Simulation summary

formula  symmetry  functional  optical dielectric constant  lowest zone-center optical phonon frequency [cm^-1]  top of the phonon spectrum at Γ with the LO–TO correction applied [cm^-1]
Ra$_3$Mo$_2$O$_9$  R$\bar{3}$c, #167  r2SCAN+U  4.07  48  837